Si(100)-2×1 slab with one NH<sub>2</sub> on every dimer atom on one side of the row and one H on every dimer atom on the other, reaction N-H* + Si2Cl6 → N-Si(SiCl3)Cl2* + HCl (first ligand exchange; SiCl3 = trichlorosilyl), 1.18 nm² cell | HSE06-D3(BJ)//r2SCAN+rVV10 (remark: its k-points omit Γ, so the gap may be too wide) | E<sub>LUMO</sub> of the reacted slab vs. vacuum (any gas-phase product removed) -3.27 eV
α-cristobalite SiO2(101) with 4.9 Si-H per nm², etch step (*O)3SiH + HCl(g) → (*O)3SiCl + H2(g) (HCl replacing H), 1.63 nm² cell | HSE06-D3(BJ)//r2SCAN+rVV10 | E<sub>LUMO</sub> − E<sub>vac</sub> of the slab (after the step, any gaseous product desorbed) -0.61 eV